compound, space group, system, method, remark, computed widest DOS gap near the Fermi level E_F [eV], computed electronic gap between occupied and empty levels [eV]
CrSiTe₃ (chromium silicon telluride), -, "neutral Si_Cr defect in a sheet, simulation box of 30 atoms", LAK, "doubtful: the moment doesn't fit the electron count, so bands are partly filled on this k-mesh", 0.241, 0.000
triclinic ordered Sn₀.₂₅Ge₀.₂₅Si₀.₅O₂, P1, -, HSE06@PBE, -, 5.093, 5.093